Simulation summary

V8Al3 (C2/m) by r²SCAN => largest sphere-integrated spin magnetisation 0.82 Bohr magnetons